S4N2 (P42nm)
functional: HSE06 hybrid DFT
smallest HSE06 direct gap between the first and second conduction bands near the band edge (up to 5 eV): 0.35 eV
HSE06 mean effective mass m* of the heavier charge carrier: 11.9 m0

tetragonal HgGa4As4S (#82), carriers: electrons
functional: HSE06 hybrid DFT
smallest HSE06 direct gap between the first and second conduction bands near the band edge (up to 5 eV): 2.94 eV

wurtz-stannite Ag2CdSiS4
functional: HSE06 hybrid DFT
smallest HSE06 direct gap between the first and second conduction bands near the band edge (up to 5 eV): 1.16 eV

orthorhombic SrZn2O3 (#71), carriers: electrons
functional: HSE06 hybrid DFT
smallest HSE06 direct gap between the first and second conduction bands near the band edge (up to 5 eV): 2.97 eV

tetragonal SbCl4F (#82)
functional: HSE06 hybrid DFT
smallest HSE06 direct gap between the first and second conduction bands near the band edge (up to 5 eV): 1.00 eV
limited electron density-of-states effective mass (HSE06): 0.704 m0

tetragonal Cu2GaBS4 (#82), carriers: electrons
functional: HSE06 hybrid DFT
smallest HSE06 direct gap between the first and second conduction bands near the band edge (up to 5 eV): 0.03 eV

TlIBr (I4/mmm), carriers: electrons
functional: HSE06 hybrid DFT
smallest HSE06 direct gap between the first and second conduction bands near the band edge (up to 5 eV): 2.00 eV

chalcopyrite AuInS2
functional: HSE06 hybrid DFT
smallest HSE06 direct gap between the first and second conduction bands near the band edge (up to 5 eV): 2.90 eV

β-Ga2Se3 (Cc)
functional: HSE06 hybrid DFT
smallest HSE06 direct gap between the first and second conduction bands near the band edge (up to 5 eV): 0.48 eV

tetragonal Ag2BeSnSe4 (#121)
functional: HSE06 hybrid DFT
smallest HSE06 direct gap between the first and second conduction bands near the band edge (up to 5 eV): 1.73 eV

AgIn2AsTe2 (I-4m2)
functional: HSE06 hybrid DFT
smallest HSE06 direct gap between the first and second conduction bands near the band edge (up to 5 eV): 1.48 eV

monoclinic Sr3Si2As4 (#15)
functional: HSE06 hybrid DFT
smallest HSE06 direct gap between the first and second conduction bands near the band edge (up to 5 eV): 0.30 eV